orthorhombic GeSi3C3Sn (010) (Amm2, orthorhombic), 10.3 Å film | HISS (remark: doubtful: it includes the strain energy of another functional's geometry) | E_surf: 1.8 J/m^2
Ca3Zn4 (Immm), (010) surface, 4.4 Å film | GGA-PBEsol | E_surf: 0.8 J/m^2